Simulation summary

## KSc3O5 (Pnma)
r2SCAN+rVV10 results
ρ: 3.45 g/cm3
energy relative to competing phases: 28 meV per atom
E_coh: 6.61 eV/atom